A neutral In vacancy (6-fold site) in BaIn4Sb2 [C2/m] (28-atom cell) was studied in BEEF-vdW (remark: doubtful: the average over energy may be far from the value at the Fermi level itself, and can even change the other way), where its density of states within about 0.4 eV of the Fermi level equals 0.413 states/eV per atom.
AlB2-type ScB$_2$ was studied in HSEsol, where its density of states within about 0.4 eV of the Fermi level equals 0.228 states/eV per atom.
Within HSE06, Sn replacing W (SnW) in WPt$_2$ [Immm] (1 in 9) is found to have a density of states within about 0.4 eV of the Fermi level of 0.385 states/eV per atom.
Within v2-sregTM, C40 VSi$_2$ is found to have a density of states within about 0.4 eV of the Fermi level of 0.457 states/eV per atom.
ZrNbCAs [P-3m1] was studied in r2SCAN+D3(BJ)-ATM, where its density of states within about 0.4 eV of the Fermi level equals 0.217 states/eV per atom.
A neutral Pd monovacancy (VPd) (site 4 of 5) in NbPd$_{14}$Zn [P4/mmm] (32-atom cell) was studied in PBEsol, where its density of states within about 0.4 eV of the Fermi level equals 0.989 states/eV per atom.
Ni substituting for Si (next to 2 Si and 6 Zr) in ZrSi2 [C2/c] (1 in 20) was studied in r2SCAN, where its density of states within about 0.4 eV of the Fermi level equals 0.269 states/eV per atom.
A neutral B vacancy in TaMnB4 [P6/mmm] (48-atom cell) was studied in r2SCAN, where its density of states within about 0.4 eV of the Fermi level equals 0.250 states/eV per atom, its spin polarisation near the Fermi level equals 5.76 % and its largest spin moment on one atom equals 3.082 μB.
A neutral native Mg interstitial (Mg$_{\mathrm{i}}$) in MgCu$_6$Si$_2$ [P4/mmm] (36-atom cell) was studied in rMS-RPBEl, where its density of states within about 0.4 eV of the Fermi level equals 0.280 states/eV per atom.
P substituting for Se (site 4 of 4) in NbMoS2Se2 [Pm] (1 in 8) was studied in rVV10, where its density of states within about 0.4 eV of the Fermi level equals 0.406 states/eV per atom.
Within HSE06, P replacing N (P$_{\mathrm{N}}$) in LaVN$_2$ [P3$_1$] (1 in 18) is found to have a density of states within about 0.4 eV of the Fermi level of 0.444 states/eV per atom.
Within PBEsol, a neutral Sc monovacancy (VSc) (next to 1 As, 2 Bi and 3 Se) in Sc$_4$BiAsSe$_2$ [P2/m] (32-atom cell) is found to have a density of states within about 0.4 eV of the Fermi level of 0.392 states/eV per atom.
Within r2SCAN, a neutral Au antisite on the Zn site (AuZn) in LaYAuZn [F-43m] (32-atom cell) is found to have a density of states within about 0.4 eV of the Fermi level of 0.764 states/eV per atom.
Within rVV10, trigonal NbWTe4 [P-3m1] is found to have a density of states within about 0.4 eV of the Fermi level of 0.501 states/eV per atom.
IrNi$_3$GeSi$_3$ [R3] was studied in LDA, where its density of states within about 0.4 eV of the Fermi level equals 0.343 states/eV per atom.
Within BEEF-vdW, AlB2-type YB$_2$ [P6/mmm] is found to have a density of states within about 0.4 eV of the Fermi level of 0.326 states/eV per atom.